DFT results

1. Fe3CoPt3Ni5 [Pmm2], +3% biaxial strain in the (001) plane, other dimensions held: PBEsol (remark: doubtful) strain energy E_s 31.18 meV per atom
2. PbCdTe2 [No. 166], (0001) plane strained biaxially by +1%: PBE strain energy E_s 1.116 meV per atom, average in-plane stress (σ_xx + σ_yy)/2 (tensile > 0) 0.606 GPa
3. ordered In0.25Al0.75N [No. 156], -1.5% (0001) biaxial strain, out-of-plane dimension fixed: PBEsol strain energy E_s 7.494 meV per atom, average in-plane stress (σ_xx + σ_yy)/2 (tensile > 0) -6.884 GPa
4. A7 Sb, (0001) plane strained biaxially by +1%: PET-MAD-S 1.6 (machine-learned potential) strain energy E_s 1.497 meV per atom, average in-plane stress (σ_xx + σ_yy)/2 (tensile > 0) 0.773 GPa
5. ordered Mg0.5Zn0.5O [No. 156], uniaxial strain ε = +3% along [0001]: rigid-ion Morse (force field) strain energy E_s 2.755 meV per atom, uniaxial stress σ (positive in tension) 2.745 GPa
6. Mn2NiS2Se [No. 156], (11-20) plane strained biaxially by +1%: PET-OMat-S (machine-learned potential) strain energy E_s 1.148 meV per atom, average in-plane stress (σ_xx + σ_yy)/2 (tensile > 0) 1.205 GPa
7. ordered Ga1.5Al0.5O3 [No. 146], uniaxial strain ε = +1.5% along [0001]: PBEsol strain energy E_s 1.928 meV per atom, uniaxial stress σ (positive in tension) 4.639 GPa
8. Ba4Hf3ZrS12 [No. 2], uniaxially strained by -3% along [001], zero transverse strain: PET-OMat-S+D3(BJ) (machine-learned potential) strain energy E_s 10.33 meV per atom, uniaxial stress σ (positive in tension) -4.720 GPa
9. HfGeSi2O8 [No. 119], -3% (001) biaxial strain, out-of-plane dimension fixed: MACE-MPA-0 (machine-learned potential) strain energy E_s 32.38 meV per atom, average in-plane stress (σ_xx + σ_yy)/2 (tensile > 0) -18.53 GPa
10. elpasolite (K2NaAlF6), (111) plane strained biaxially by -2.25%: PBEsol strain energy E_s 4.096 meV per atom, average in-plane stress (σ_xx + σ_yy)/2 (tensile > 0) -2.252 GPa
11. SnPtSe4, two-dimensional structure, strained +0.75% along both in-plane axes: PBEsol strain energy E_s 1.079 meV per atom, mean in-plane 2D stress (positive = tensile) 0.635 N/m
12. Hf2TiS6 [No. 164], (0001) plane strained biaxially by -0.8%: PBE+D3(BJ) strain energy E_s 1.576 meV per atom, average in-plane stress (σ_xx + σ_yy)/2 (tensile > 0) -1.420 GPa